Simulation summary

| crystal | space group | system | method | result | measured |
|---|---|---|---|---|---|
| Ta-W-Mo compound TaW6Mo | R-3m | - | r²SCAN | lattice constant a 4.506 Å; c-axis length 22.04 Å | - |
| tantalum disulphide (TaS2) | R-3m | I_S (site 2 of 2), 1 in 16 | PBE+D3(BJ) | lattice constant a 3.372 Å; c-axis length 35.85 Å; average distance from the dopant site to its 3 nearest neighbors 2.858 Å; lattice volume change on a per-atom basis 4.526 % | - |
| Al | Fm-3m | - | GGA-PBE | lattice constant a 4.044 Å; volumetric mass density 2.709 g cm⁻³; average distance from each atom to its closest neighbor 2.860 Å; Al–neighbour distance averaged over the 12 closest atoms 2.860 Å | a = 4.05 Å, density 2.7 g/cm³ (cast) |
| molybdenum diarsenide (MoAs2) | C2/m | Ta_Mo, 8.33% Ta | GGA-PBEsol | lattice constant a 9.072 Å; b 3.290 Å; c-axis length 7.689 Å; average distance from the dopant site to its 11 nearest neighbors 2.803 Å; lattice volume change on a per-atom basis 0.605 % | - |
| ordered Hf0.25Ti0.75O2 | Cm | - | GGA-PBEsol | lattice constant a 12.49 Å; b 3.833 Å; c-axis length 8.722 Å; conventional-cell β 134.3 ° | - |
| BaCd2P2 (barium cadmium phosphide) | P-3m1 | As_P, 1 in 12 | GGA-PBEsol | lattice constant a 4.387 Å; c-axis length 7.493 Å; average distance from the dopant site to its 4 nearest neighbors 2.732 Å; lattice volume change on a per-atom basis 0.636 % | - |
| tantalum dioxide fluoride (TaO2F) | P42/mmc | - | GGA-PBEsol | lattice constant a 3.944 Å; c-axis length 7.717 Å; volumetric mass density 6.418 g cm⁻³; average distance from each atom to its closest neighbor 1.951 Å; Ta–neighbour distance averaged over the 6 closest atoms 1.958 Å | - |
| CaCdPCl | Pmm2 | S substituting for Cl, 25% S | GGA-PBE | lattice constant a 4.315 Å; b 5.336 Å; c-axis length 4.180 Å; lattice volume change on a per-atom basis -0.897 % | - |
| CSi3 | P3m1 | - | GGA-PBE | lattice constant a 3.425 Å; c-axis length 11.73 Å | - |
| Ga3As2Sb | P3m1 | Si_Sb (site 2 of 2), 1 in 6 | r²SCAN | lattice constant a 4.083 Å; c-axis length 20.20 Å; average distance from the dopant site to its 4 nearest neighbors 2.380 Å; lattice volume change on a per-atom basis -1.876 % | - |
| ordered Mg0.375Zn0.625O | P3m1 | - | GGA-PBEsol | lattice constant a 3.255 Å; c-axis length 20.60 Å | - |
| ordered PbS0.75Se0.25 | P4/mmm | - | GGA-PBEsol | lattice constant a 4.209 Å; c-axis length 11.90 Å | - |